Computed values

According to r2SCAN meta-GGA, Hf2Zr2CN3 (space group #47) has a density of states N(E) averaged over approximately EF ± 0.2 eV of 0.292 states/eV per atom. According to r2SCAN meta-GGA, LaSF (space group #129) has a lowest zone-center optical phonon frequency (negative if imaginary) of 92.38 cm^-1, a κl,avg (300 K) of 4.902 W m⁻¹ K⁻¹, a basal-plane (⊥ c) lattice thermal conductivity at T = 300 K of 5.062 W m⁻¹ K⁻¹, a lattice thermal conductivity parallel to c (300 K) of 4.583 W m⁻¹ K⁻¹ and a direction-averaged lattice contribution to the thermal conductivity at 300 K with every element isotopically pure of 4.908 W m⁻¹ K⁻¹. At the rVV10 level, Zr2TeSe6 (space group #12) shows a me* of 0.46 m_0. At the PET-OMAD-S (machine-learned potential) level, RhZnSn (space group #216) shows an enthalpy of formation of -0.3 eV/atom.